Calculated properties

the reaction Ir(acac)3* → Ir(acac)2* + acac* on Ir(211) precovered with 5.5 H per nm², 1.82 nm² cell, acac: acetylacetonate by r²SCAN+rVV10//rev-vdW-DF2 (remark: the same calculation in rev-vdW-DF2 missed its lab check on clean surfaces' barriers; DFT didn't follow the whole path; the clean surface's value is doubtful; it binds differently on the clean surface) → energy of the transition state less that on the clean surface, both relative to the gas 1.32 eV
hydroxylated m-HfO<sub>2</sub>(-111) surface (OH coverage: 2.3 nm⁻² terminal, 2.3 nm⁻² bridging), band of the symmetric Hf-O stretch of OH bonded to two Hf (2 modes per cell) at the reacting site before the step O-H* + O-Hf(OH)3* → (O)2Hf(OH)2* + H2O (earlier: HfCl4 binds at O-H and loses Cl as HCl, then H2O replaces the grafted group's Cl with OH, releasing HCl (three times)), 1.3 nm² per periodic cell by rev-vdW-DF2 → mean length of the stretching bonds 2.121 Å
interstitial O near the interface of Al2SiO5 on GaN(0001), 0.4 Å into the amorphous Al2SiO5 from interface 2, the N face, (000-1), of GaN against Al2SiO5, bonded to 1 H + 1 N at charge 0, bonded to 2 Al at charge -2 by HSE06 (remark: one site in one model; a metastable level; includes a wider rearrangement of the stack; the defect moves or rebonds away from this site; this method missed its lab check) → transition level above valence band of amorphous Al2SiO5 (-1/-2) 1.48 eV, transition level below conduction band of amorphous Al2SiO5 (-1/-2) 4.24 eV
AbC AcB-stacked antiparallel heterobilayer of CdI<sub>2</sub>-type ZnBr<sub>2</sub> (top) and SnS<sub>2</sub> (bottom), anion positions in capital letters, lowest plane first, strained to remove the lattice mismatch by HSE06 on r²SCAN+rVV10 geometries (remark: not checked against measurements) → calculated band gap 2.48 eV
shorted capacitor of wurtzite Al0.67Sc0.33N (0001) on Pt(111) and under Zr-ended ZrN(111), 8 cation planes thick, ordered alloy with zigzag chains of the rarer cation, fcc Pt and rock-salt ZrN strained to fit the film, abrupt single-domain model, polarized toward the top interface by LDA on r²SCAN+rVV10 geometries (remark: the same calculation in HSE06 missed its lab check; a band edge may be pinned at the Fermi level) → electron barrier (interface that the polarization points away from) 1.34 eV, electron barrier (interface that the polarization points toward) 0.19 eV, hole barrier (interface that the polarization points away from) 1.13 eV, hole barrier (interface that the polarization points toward) 2.28 eV
one P guest atom on free-standing monolayer 1H-MoS<sub>2</sub> in which one S of the top face is swapped for O by RPBE-D3(0) on r²SCAN+rVV10 geometries (remark: barely checked against measurements; a lower state that displaces an atom of the sheet isn't counted) → binding energy (at its deepest site, against the free atom, positive if bound) 0.81 eV, energy relative to an adatom on the pristine sheet (at its deepest site) 0.06 eV
reaction Ti(N(CH3)2)3(Cp)* → Ti(cyclo[CCHCHCHCH])(N(CH3)2)3* + H* on Si/Ti-terminated C54-TiSi2(131) (axes a < b < c) by RPBE//rev-vdW-DF2 (remark: the barrier may be too low, as DFT didn't follow the whole path) → energy of the transition state relative to the gas-phase reactant 0.48 eV
a-Ga-Zn-O (cation ratio Ga:Zn = 1:5), O atom (bonded to 1 Ga and 3 Zn; 3.15 Å from the defect) at an O vacancy (charge 0; the missing O was bonded to 4 Zn; nearest metals Zn at 1.6 Å, Zn at 1.7 Å, Zn at 1.9 Å, Zn at 2.4 Å and Zn at 3.1 Å) by r2SCAN (remark: not checked against measurements; a learned potential made the glass; with the core hole its sign may differ) → initial-state O 1s binding-energy shift (relative to its element's mean in the defect-free film) -0.10 eV, initial-state O 1s binding-energy shift (relative to the same atom without the defect) -0.32 eV
an O vacancy with added S near the interface of amorphous Al2O3 on amorphous InGa3Zn2O8, 0.7 Å into the amorphous Al2O3 from interface 1 by HSE06 (remark: one site in one model; the passivant doesn't stay bonded at the defect; the defect moves or rebonds away from this site; includes a wider rearrangement of the stack; an unsure charge correction; its depth differs with its charge; this method missed its lab check) → transition level above valence band of amorphous InGa3Zn2O8 (+6/+2) 1.68 eV
pre-reaction complex of the gas-phase ligand exchange ScH<sub>2</sub>Cl + BH<sub>3</sub> → ScH<sub>3</sub> + BH<sub>2</sub>Cl, multiplicity = 1 by PW6B95-D3(BJ)//ωB97X-D3(BJ) (remark: not checked against measurements) → enthalpy at 298 K relative to the separated reactants -257.0 kJ/mol
a regular Si atom (as a self-trapping site) near the interface of nitrided SiO2 on Si(001), 2.8 Å into the amorphous SiO2 from interface 1, at a site bonded to 2 N + 2 O by HSE06 (remark: one site in one model; shallow levels aren't counted) → stable charge across the gap of Si 0.00 e
the reaction CH3CH2I* → C2H5* + I* on Mo(110) precovered with 10.7 O per nm², 1.12 nm² cell by harmonic transition-state theory on rev-vdW-DF2 (remark: this method missed its lab check on clean surfaces' barriers; the layer has a lower arrangement that the search missed; the barrier may be too high, as the path starts above the reactants' lowest state; the layer rearranges into a higher form than its reference, and a lower one may exist) → log10 of the forward rate constant in s⁻¹ (200 °C) 3.9, log10 of the forward rate constant in s⁻¹ (300 °C) 5.5, log10 of the forward rate constant in s⁻¹ (400 °C) 6.7, log10 of the backward rate constant in s⁻¹ (300 °C, per site at unit coverages) -6.2
5-layer stack of InSe in AbbA BccB AbbA CaaC AbbA stacking, stacking sequence read from the bottom up, capital letters denote anions by optB86b-vdW (remark: not checked against measurements) → valence band maximum relative to the vacuum above -5.561 eV, conduction band minimum relative to the vacuum above -4.965 eV
SiGe (space group F-43m) doped with 7.3×10²⁰ cm⁻³ Se occupying 3.12% of the Si sublattice, alloy with chemical order, periodic uncharged dopants, r2SCAN-optimized lattice of the undoped material, site-symmetry group -43m, spin-orbit effects ignored by r2SCAN (remark: not checked against measurements; its carriers are neither clearly free nor bound) → energy of the conduction valley at L relative to the band edge (undoped host) 0.421 eV
bixbyite diindium trioxide, V<sub>In</sub>–Mg<sub>In</sub>, at In sites with 6 O neighbors (average 2.18 Å) and 6 O neighbors (average 2.19 Å), spin moment 2 μB in the 0 charge state and 1 μB in the -1 charge state by r2SCAN (remark: such values missed their lab check) → relaxation energy (charge 0, from the geometry of charge -1) 0.67 eV, Huang Rhys factor (charge 0, from the geometry of charge -1) 26, effective phonon energy (charge 0, along the 0/-1 configuration coordinate) 20 meV, effective phonon energy (charge -1, along the 0/-1 configuration coordinate) 30 meV
reaction Si2H6* → SiH3SiH2* + H* on Si-terminated tetragonal MoSi2(112) precovered with 3.6 (Cp) per nm², slab cell with a surface area of 1.65 nm² by optB88-vdW//rev-vdW-DF2 (remark: not checked against measurements; the search may have missed a lower arrangement of the layer) → reaction energy (each species adsorbed separately) 0.15 eV